{"compound": "β-Ga2O3", "space_group": "C2/m, no. 12", "system": "Zn_Ga-Li_i associate, charge +2, spin 1, on the Ga site with 4 O at a mean 1.84 Å, about Cs symmetry, nucleus: Zn with 4 O at 1.80 to 2.08 Å, 1 Ga at 2.50 Å and 1 Li at 2.50 Å, part of the defect, 2.99 Å from the atom with the most spin", "method": "HSE06 hybrid DFT", "remark": "the isotropic part lacks core polarization", "⁶⁷Zn HFC tensor eigenvalue of least magnitude [MHz]": 0.04, "⁶⁷Zn principal hyperfine coupling constant (intermediate in magnitude) [MHz]": 0.12, "principal component of A(⁶⁷Zn) with the largest absolute value [MHz]": 0.31}
{"compound": "ZnGaInO4", "space_group": "P2/m, no. 10", "system": "Zn_Ga-V_O associate, Ga and Zn ordered in rows, charge 0, spin 1/2, on the O site with 2 Ga and 2 Zn at a mean 1.99 Å, about Cs symmetry, nucleus: Zn with 4 O at 1.97 to 2.21 Å, with the most spin, mean of 2 alike", "method": "HSE06 hybrid DFT", "remark": "this charge is never the stable one; the isotropic part lacks core polarization", "⁶⁷Zn HFC tensor eigenvalue of least magnitude [MHz]": 171, "⁶⁷Zn principal hyperfine coupling constant (intermediate in magnitude) [MHz]": 173, "principal component of A(⁶⁷Zn) with the largest absolute value [MHz]": 192}
{"compound": "wurtzite GaN", "space_group": "P63mc, no. 186", "system": "Fe_Ga-Zn_Ga associate, charge -1, spin 5/2, about Cs symmetry, nucleus: Zn with 4 N at 2.02 to 2.03 Å, part of the defect, 3.17 Å from the atom with the most spin", "method": "HSE06 hybrid DFT", "remark": "the isotropic part lacks core polarization", "⁶⁷Zn HFC tensor eigenvalue of least magnitude [MHz]": 0.37, "⁶⁷Zn principal hyperfine coupling constant (intermediate in magnitude) [MHz]": 0.73, "principal component of A(⁶⁷Zn) with the largest absolute value [MHz]": 1.55}
{"compound": "alpha-Al2O3", "space_group": "R-3c", "system": "Zn on Al's site next to interstitial H, charge +1, spin 1/2, about C1 symmetry, nucleus: Zn with 4 O at 1.83 to 2.23 Å and 1 H at 2.03 Å, part of the defect, 2.59 Å from the atom with the most spin", "method": "HSE06 hybrid DFT", "remark": "the isotropic part lacks core polarization", "⁶⁷Zn HFC tensor eigenvalue of least magnitude [MHz]": -6.18, "⁶⁷Zn principal hyperfine coupling constant (intermediate in magnitude) [MHz]": -8.77, "principal component of A(⁶⁷Zn) with the largest absolute value [MHz]": -10.8}